Simulation summary

crystal, space group, theory, average volume per atom [A^3/atom]
InAl₄P₂As₃, Cm, HSE06, 22.9
Nb₈NiPt₃, I4mm, PBEsol, 16.4
Li₂PbO₃, C2/c, MACE-MPA-0 (machine-learned potential), 11.3
LaSc₅Zn₄, P4/mmm, MACE-MPA-0 (machine-learned potential), 21.2
MgGaAlSe₂S₂, C2, PET-MAD-S 1.6 (machine-learned potential), 23.8
Mg₂Ni₃O₈, C2/m, HSE06, 9.6
Ag4Zn5Al, P4/mmm, PBEsol, 15.3
Ba2Sr2S3O, I4/mmm, SG4, 27.1
SmLu₃S₈, P1, PBEsol, 18.8
NbRh₃Co₃Al, Amm2, r2SCAN+rVV10, 12.7
Ga₂InB₃AsSb₅, Pmm2, PET-OMAD-S (machine-learned potential), 22.6
ZnCdSn₂Sb₄, I-4, MACE-MPA-0 (machine-learned potential), 34.1
Fe₃InSnPb, Amm2, PET-OMat-S (machine-learned potential), 18.9
Li₂SrAg₂P₂, R-3m, PBEsol, 17.8
HgZn₄S₂Te₃, Cm, r2SCAN, 25.8
Ca₂WO₅, C2, mBEEF, 15.6
CaScTiPt₂, I-4m2, r2SCAN, 21.2
Cr₆RuPd, Pm-3, PBEsol, 12.1
InAlSe₂, I4/mcm, r2SCAN, 25.7
Hf2Zn, I4/mmm, PET-OMat-S (machine-learned potential), 19.7
Sc₃Ir₂Co, P-3m1, MACE-MPA-0 (machine-learned potential), 16.4
MgCdS₂, R3m, HSE06, 24.1
TaPtSi, Pnma, PBEsol, 14.9
Ta₃NbO₈F₄, Pmm2, r2SCAN, 15.2